Computed values

* NiLaAs₂ (P4/nmm): optB88-vdW D(E) averaged from about 0.2 eV below to about 0.2 eV above EF 0.703 states/eV per atom